Calculated properties

Within DFT-PBE, the ordered AgI₀.₅Br₀.₅ (100) surface (P4/nmm) (t_film = 4.3 Å) is found to have a mean distance to the closest neighbouring atom of 2.716 angstrom, a z_max − z_min of the slab's atomic positions of 4.583 angstrom and a minimum interatomic distance of 2.613 angstrom. Within DFT-PBEsol, the (001) surface of ReCoSi2 (P21) (14.0 Å film) is found to have a mean distance to the closest neighbouring atom of 2.334 angstrom, a z_max − z_min of the slab's atomic positions of 12.45 angstrom and a minimum interatomic distance of 2.240 angstrom. A sheet of HfVSe₄ (P2/m) (number of layers: 2) was studied in PBE+D3(BJ), where its mean distance to the closest neighbouring atom equals 2.553 angstrom, its thickness between the outermost atoms equals 9.237 angstrom and its average interlayer spacing equals 5.984 angstrom. the TaAs (100) surface (I4₁md) (t_film = 8.6 Å) was studied in DFT-PBEsol, where its mean distance to the closest neighbouring atom equals 2.559 angstrom, its z_max − z_min of the slab's atomic positions equals 7.056 angstrom and its minimum interatomic distance equals 2.430 angstrom.